Computed values

[PBE] Sn2HfGe3Si2O16 (Pmm2): mean electron effective mass = 0.27 electron masses
[LDA] cobalt monoboride (CoB) (Pnma, no. 62) (remark: doubtful): density of states within about 0.2 eV of the Fermi level = 0.213 states/eV per atom
[MACE-MPA-0 (machine-learned potential)] TaSbO5 (Cc, no. 9): bulk modulus = 125 GPa
[PET-OMat-S (machine-learned potential)] SnSi2Ge3 (Cm, no. 8): lowest optical phonon at the zone centre (negative if imaginary) = 67.52 cm⁻¹
[PBEsol] filled skutterudite LaOs4As12, neutral osmium-on-arsenic antisite, 34-atom supercell: density of states within about 0.4 eV of the Fermi level = 0.214 states/eV per atom
[HSE06] LuGaO3 (C2/m, no. 12), (001) surface plane, slab thickness = 17.9 Å: calculated band gap = 3.27 eV
[r2SCAN+rVV10] 2H-molybdenum ditelluride, 2D slab, thickness 1 layer: formation energy = -0.22 eV per atom
[PET-OMat-S (machine-learned potential)] R-niobium pentoxide, (100) surface plane, slab thickness = 19.3 Å: surface energy = 0.61 J/m²
[PBEsol] CsRbPdCl6 (F-43m, no. 216): bulk modulus = 12 GPa
[PBEsol] Ir2Pd (I4/mmm), In substituting for Ir, under -0.8% of biaxial strain in the (001) plane, 1 in 18: substitution energy = -0.08 eV
[PBE] GaAlO3 (Cm, no. 8): formation energy = -2.38 eV per atom
[MACE-MPA-0 (machine-learned potential)] Ru2Ni (P-3m1, no. 164): lowest optical phonon at the zone centre (negative if imaginary) = 101.5 cm⁻¹
[RPBE] HfSnSe4 (P2/m), sheet, 2 layers: work function = 5.68 eV
[PBEsol] Ti2SiGe (Pmmm, no. 47): density of states within about 0.4 eV of the Fermi level = 0.635 states/eV per atom
[LDA] defect chalcopyrite cadmium gallium selenide, neutral cadmium-on-gallium antisite (site 2 of 2), 35-atom supercell: calculated widest gap near the Fermi level = 1.208 eV, calculated gap between filled and empty levels = 0.000 eV [expt.: undoped CdGa2Se4 (I-4): band gap 2.43 eV (single crystal, photoelectric measurements)]
[PBE] ScGaN2 (R-3m), S substituting for N, 1 in 14: calculated widest gap near the Fermi level = 1.601 eV, calculated gap between filled and empty levels = 0.000 eV
[r2SCAN+D3(BJ)] WSeTe (P-3m1, no. 164), 2D slab, thickness 1 layer: cleavage energy = 0.46 J/m²
[PBEsol+U] cubic strontium titanate (Pm-3m, no. 221), lanthanum incorporated on the strontium sublattice, 1 in every 8 substituted (remark: doubtful): net spin moment of the cell = 0.185 μB, largest spin moment on one atom = 0.025 μB
[r2SCAN+rVV10] rutile hafnium oxide, (110) surface plane, slab thickness = 10.4 Å: electron affinity = 3.97 eV [expt.: HfO2 (phase not stated): electron affinity 2.5 eV]
[PBEsol] CoAlO3 (R-3), (0001) surface, 4.3 Å film: mean distance to the nearest neighbour = 1.761 Å, distance between the film's outermost nuclei = 2.712 Å, shortest distance between two atoms = 1.730 Å
[PBE] Co2HfSi2 (I4/mmm, no. 139), (100) surface plane, slab thickness = 3.7 Å (remark: doubtful: it includes the strain energy of another functional's geometry): surface energy = 2.31 J/m²
[PBEsol] TaWMo2 (Fm-3m, no. 225), hafnium incorporated on the molybdenum sublattice, 1 in every 16 substituted: lattice constant a = 6.353 Å, mean distance from the doped site to its 8 nearest neighbours = 2.799 Å, change in volume per atom = 0.785 %
[PBE] Zn2BiNbN4 (Pm), Sn substituting for Bi, under -0.75% of biaxial strain in the (010) plane (on the ordered crystal's own axes), 1 in 4: substitution energy = -0.59 eV
[PET-OMat-S (machine-learned potential)] CuNiZn2Al8 (P422, no. 89): bulk modulus = 89 GPa
[r2SCAN+D3(BJ)] BiSb3Se4Te2 (Pm, no. 6), 2D slab, thickness 1 layer: mean distance to the nearest neighbour = 2.813 Å, height between the outermost atoms = 7.263 Å, lattice constant a = 4.115 Å, lattice constant b = 7.174 Å
[PBE] AlB3N4, 2D slab (remark: doubtful: the cell and its end members may not have kept one structure): energy of mixing from BN and AlN as such sheets = 261.2 meV/atom
[SevenNet-l3i5 (machine-learned potential)] thortveitite-type indium disilicate, (110) surface plane, slab thickness = 15.6 Å: surface energy = 0.79 J/m²
[LDA] Cd2SeS (Cm, no. 8) (remark: doubtful: it includes the strain energy of another functional's geometry): formation energy = -0.60 eV per atom
[PBE] Cd3STe2 (I-4m2, no. 119), (100) surface plane, slab thickness = 4.5 Å: ionization potential = 5.33 eV
[PBEsol] ThRu2Ge2 (I4/mmm), As substituting for Ge, 1 in 10: substitution energy = -0.31 eV
[r2SCAN] orthorhombic nickel germanide (Pnma, no. 62), (001) surface plane, slab thickness = 8.8 Å: calculated band gap = 0.00 eV
[rev-vdW-DF2] boron nitride (BN) (Fmm2, no. 42), 2D slab, thickness 1 layer: cleavage energy = 0.34 J/m²